Simulation summary

Crystal	Space group	System	Method	Remark	Magnetic moment [μB/atom]	experimental value
Na2TlFeF6	P21/c	-	PBE+U	-	0.50	-
Li4Cr3NiO8	R-3m	-	PBEsol	not the ground state; doubtful	0.62	-
Hf4Fe5Ni3	P63/mmc	-	PBE	-	0.60	-
NbMoCo6	P-6m2	-	LDA	-	0.00	-
Co	Fm-3m	+1.5% axial strain in the [111] direction	r²SCAN	-	1.89	unstrained Co (fcc, Fm-3m): saturation moment per atom = 1.7 μB (bulk phase value)
TiAlI6	R3	-	B3LYP	-	0.12	-
Nb10FeBi4Sb	I422	-	PBE	-	0.16	-
MnSnO2Br2	Pmm2	-	rev-vdW-DF2	-	0.00	-
LiSrNiF6	P-31c	-	PBE+U	-	0.33	-
FeCo2NiB2	Cm	+2% biaxial strain in the (010) plane	WC	-	0.66	-
Mn2NiGaN	P4/mmm	+5.4% shear strain between [001] and [100]	vdW-DF-cx	-	0.63	-
NaCr4AgO8	Pmmn	-	PBE+U	-	0.71	-